When a Pd-on-Al substitution (PdAl) in AlN (q = -3) is calculated with PBEsol (remark: from a small supercell, whose images affect the defect strongly; rough, as an atom is too loosely held to be harmonic), the on-site force constant of Pd along the softest direction is 2.7 eV/Å², the intermediate principal value of the onsite force-constant tensor Φ_ii of the palladium atom is 3.5 eV/Å² and the maximum principal value of the onsite force-constant tensor Φ_ii of the palladium atom is 10.0 eV/Å².